Hf3ZrSe8 in P-3m1 (at 2 GPa) was studied in r2SCAN+rVV10, where its V/N equals 24 Å3/atom.
Within HSE06 hybrid DFT, the lithium aluminum fluoride Li$_{2}$AlF$_{6}$ in P-3m1 is found to have an E$_{form}$ of -2.8 eV/atom.
Within r2SCAN meta-GGA, the indium aluminum oxide InAlO$_{3}$ in R3c (remark: without LO-TO splitting) is found to have an ω$_{max}$(Γ) of 701 cm⁻¹.
Within DFT (PBEsol), the strontium nickel silicide SrNiSi$_{2}$ in R-3m is found to have a minimum optical phonon frequency ω$_{min}$ at the Γ point (imaginary modes negative) of 127.6 cm⁻¹, an ab-plane electron-phonon resistivity at 300 K of 12.25 micro-ohm cm, a 300 K lattice-scattering resistivity along c of 26.52 micro-ohm cm, a λ of 0.270 and a mean free path l$_{e}$ of conduction electrons at 300 K of 11.46 nm.